Calculated properties

r2SCAN+rVV10 predicts that an O vacancy near the interface of amorphous SiO2 on amorphous InGaZnO4 (model 2) (5.4 Å into the amorphous SiO2 from interface 1, total charge 0, reaction: Si-Si + H2S → Si-SH + H-Si) (remark: one path at one site in one model; an end point may not be fully relaxed; the path dips below its start; not checked against measurements) has a reaction energy, ΔE of 0.40 eV.
RPBE predicts that an O vacancy near an interface of the HfO$_{2}$/SiO$_{2}$/Si(001) stack (2.6 Å into the amorphous SiO2 from interface 1, the upper (001) face of Si against SiO2, total charge 0, reaction: among the atoms of Si-Si + HF, a step that breaks F-H and forms Hf-O, O-Hf, Si-H and Si-F) (remark: one path at one site in one model; the reactants have a lower arrangement; not checked against measurements) has a reaction energy, ΔE of -3.52 eV.
DFT-r2SCAN gives a regular Zn-O bond near the interface of amorphous HfO2 on amorphous InGaZn4O7 (0.2 Å into the amorphous HfO2 from interface 1, total charge 0, reaction: among the atoms of Zn-O + HF, a step that breaks Zn-O, Zn-O, Hf-O, Hf-F, Hf-O, Hf-O, Hf-F, Hf-O and O-H and forms Ga-O, Hf-O, Hf-O, Hf-O, Hf-F, Hf-F and O-H) (remark: one path at one site in one model; not checked against measurements) a reaction energy, ΔE of 0.37 eV.
LC-ωPBE gives a near-interface Si dangling bond with two C and one N back-bonds at nitrided SiO₂ on 4H-SiC(11-20) (0.6 Å into the 4H-SiC from interface 2, total charge 0, reaction: Si• + H2 → Si-H + H) (remark: one path at one site in one model; the end was held apart, and is no minimum; the same calculation in HSE06 missed its lab check) a reaction energy, ΔE of 0.40 eV.
RPBE predicts that host In-O bond close to the interface of an amorphous Al$_{2}$O$_{3}$ film on amorphous InGaZnO$_{4}$ (2.0 Å into the amorphous InGaZnO4 from interface 1, total charge 0, reaction: among the atoms of In-O + HF, a step that breaks In-O, In-O, In-O, In-O, Zn-O, O-Al and O-H and forms In-O, In-O, In-F, In-O, O-Al, O-Al and O-H) (remark: one path at one site in one model; not checked against measurements) has a reaction energy, ΔE of -0.29 eV.
DFT-r2SCAN predicts that a regular O atom near the interface of amorphous HfO2 on amorphous InGa3Zn2O8 (2.0 Å into the amorphous HfO2 from interface 1, total charge +1, reaction: O-H → H on another O, sought towards the channel's middle) (remark: one path at one site in one model; the reactants have a lower arrangement; the products have a lower arrangement; not checked against measurements) has a reaction energy, ΔE of -0.53 eV.
DFT-r2SCAN predicts that a normal Si–Si bond in the vicinity of the Si$_{0.75}$Ge$_{0.25}$(001)/SiO$_{2}$ interface (Si$_{0.75}$Ge$_{0.25}$ at the in-plane lattice constant of Si) (1.6 Å into the Si0.75Ge0.25 from interface 1, total charge 0, reaction: among the atoms of Si-Si + H2O, a step that breaks Si-Si and O-H and forms Si-O, Si-H and Si-O) (remark: one path at one site in one model; not checked against measurements) has a reaction energy, ΔE of 0.27 eV.